{"formula": "strontium yttrium tantalate(0 1 0)", "sg": "#14", "case": "8.8 Å thick", "xc": "r2SCAN+D3(BJ)-ATM", "specific surface energy [J m⁻²]": 1.41}
{"formula": "Ti2V2CN3", "sg": "R-3m", "case": "(11-20) surface, 4.4 Å film", "xc": "MACE-MPA-0 (machine-learned potential)", "specific surface energy [J m⁻²]": 2.43}
{"formula": "T-yttrium niobate(1 0 1)", "case": "9.3 Å thick", "xc": "SevenNet-l3i5 (machine-learned potential)", "specific surface energy [J m⁻²]": 0.96}
{"formula": "V5Cr(10-10)", "sg": "#194", "case": "8.5 Å thick", "xc": "DFT-LDA", "remark": "doubtful: it includes the strain energy of another functional's geometry", "specific surface energy [J m⁻²]": 3.06}
{"formula": "LaCO(0 1 0)", "sg": "#12", "case": "7.9 Å thick", "xc": "r2SCAN meta-GGA", "specific surface energy [J m⁻²]": 0.89}
{"formula": "Ti4Rh5Al(1 1 0)", "sg": "#123", "case": "4.1 Å thick", "xc": "GGA-PBEsol", "specific surface energy [J m⁻²]": 2.16}
{"formula": "lutetium oxyselenide(11-20)", "sg": "#194", "case": "7.4 Å thick", "xc": "SCAN+rVV10", "remark": "doubtful: it includes the strain energy of another functional's geometry", "specific surface energy [J m⁻²]": 1.30}
{"formula": "magnesium metatitanate(1 0 0)", "sg": "#2", "case": "20.1 Å thick", "xc": "GGA-PBEsol", "specific surface energy [J m⁻²]": 0.83}
{"formula": "americium oxychloride(1 0 1)", "sg": "#129", "case": "6.8 Å thick", "xc": "HSE06 hybrid DFT", "remark": "doubtful: it includes the strain energy of another functional's geometry", "specific surface energy [J m⁻²]": 0.82}
{"formula": "K2PdTe2(1 0 0)", "sg": "#71", "case": "10.0 Å thick", "xc": "vdW-DF-cx", "remark": "doubtful: it includes the strain energy of another functional's geometry", "specific surface energy [J m⁻²]": 0.68}
{"formula": "manganese mononitride(1 1 0)", "sg": "#87", "case": "15.8 Å thick", "xc": "HSE12", "remark": "doubtful: it includes the strain energy of another functional's geometry", "specific surface energy [J m⁻²]": 0.96}
{"formula": "NiCu3(1 0 0)", "sg": "#139", "case": "5.3 Å thick", "xc": "HISS", "remark": "doubtful: it includes the strain energy of another functional's geometry", "specific surface energy [J m⁻²]": 1.66}
{"formula": "ordered Sb2Se1.5Te1.5(0 1 0)", "sg": "#71", "case": "9.1 Å thick", "xc": "DFT-LDA", "remark": "doubtful: it includes the strain energy of another functional's geometry", "specific surface energy [J m⁻²]": 0.28}
{"formula": "NaLaTiO4", "sg": "P4/nmm", "case": "(100) surface, 3.7 Å film", "xc": "r2SCAN meta-GGA", "specific surface energy [J m⁻²]": 0.82}
{"formula": "In2SbBi(1 1 0)", "sg": "#122", "case": "9.4 Å thick", "xc": "PET-OMAD-S (machine-learned potential)", "specific surface energy [J m⁻²]": 0.35}
{"formula": "anatase-type zirconium dioxide(1 1 0)", "sg": "#141", "case": "5.7 Å thick", "xc": "r2SCAN meta-GGA", "specific surface energy [J m⁻²]": 1.56, "measured": "ZrO2 (monoclinic, P21/c): mean surface energy = 2.9 J/m² (surface enthalpy, hydrated surface, averaged over facets, calorimetry on nanoparticles)"}
{"formula": "Sc6Sn2O(0001)", "sg": "#164", "case": "15.3 Å thick", "xc": "HSE06 hybrid DFT", "remark": "doubtful: it includes the strain energy of another functional's geometry", "specific surface energy [J m⁻²]": 1.25}
{"formula": "MgPdGa(10-10)", "sg": "#189", "case": "14.9 Å thick", "xc": "r2SCAN meta-GGA", "specific surface energy [J m⁻²]": 1.13}
{"formula": "ceria (cerium dioxide)", "sg": "#225", "case": "(1 1 1) facet, 12.5 Å thick", "xc": "r2SCAN+SOC", "specific surface energy [J m⁻²]": 0.86, "measured": "CeO2 (Fm-3m): mean surface energy = 1.16 J/m² (surface enthalpy, anhydrous surface, averaged over facets, calorimetry on nanoparticles)"}
{"formula": "YScAl2N4", "sg": "R3m", "case": "(11-20) surface, 7.8 Å film", "xc": "PET-OMat-S (machine-learned potential)", "specific surface energy [J m⁻²]": 1.95}
{"formula": "K2CaSn2S4(0 1 0)", "sg": "#12", "case": "4.0 Å thick", "xc": "r2SCAN meta-GGA", "specific surface energy [J m⁻²]": 0.29}
{"formula": "Hf5MoRu4", "sg": "P4/mmm", "case": "(101) surface, 9.5 Å film", "xc": "GGA-PBEsol", "specific surface energy [J m⁻²]": 3.00}
{"formula": "U2Rh2In", "sg": "P4/mbm", "case": "(100) surface, 7.5 Å film", "xc": "GGA-PBEsol", "specific surface energy [J m⁻²]": 1.80}
{"formula": "Cs2CuBrCl6(1 0 0)", "sg": "#139", "case": "15.0 Å thick", "xc": "SG4", "remark": "doubtful: it includes the strain energy of another functional's geometry", "specific surface energy [J m⁻²]": 0.08}
{"formula": "TiPtSi2(0 1 0)", "sg": "#31", "case": "11.1 Å thick", "xc": "PET-OMat-S (machine-learned potential)", "specific surface energy [J m⁻²]": 1.55}
{"formula": "MgAgCu2(1 0 0)", "sg": "#119", "case": "5.8 Å thick", "xc": "r2SCAN+D4", "specific surface energy [J m⁻²]": 1.41}
{"formula": "Ag2AuIn(11-20)", "sg": "#156", "case": "6.0 Å thick", "xc": "PET-OMAD-S (machine-learned potential)", "specific surface energy [J m⁻²]": 0.75}
{"formula": "Hf3Ge2", "sg": "P4/mbm", "case": "(101) surface, 4.9 Å film", "xc": "r2SCAN meta-GGA", "specific surface energy [J m⁻²]": 2.19}
{"formula": "actinium oxybromide(1 0 0)", "sg": "#129", "case": "8.5 Å thick", "xc": "r2SCAN meta-GGA", "specific surface energy [J m⁻²]": 0.69}
{"formula": "LiBaBi", "sg": "P63/mmc", "case": "(11-20) surface, 12.4 Å film", "xc": "mBEEF", "remark": "doubtful: it includes the strain energy of another functional's geometry", "specific surface energy [J m⁻²]": 0.63}
{"formula": "TaMo10(1 0 0)", "sg": "#12", "case": "16.8 Å thick", "xc": "PET-OMat-S (machine-learned potential)", "specific surface energy [J m⁻²]": 3.13}
{"formula": "BaCa6", "sg": "R-3", "case": "(11-20) surface, 8.2 Å film", "xc": "MACE-MPA-0 (machine-learned potential)", "specific surface energy [J m⁻²]": 0.43}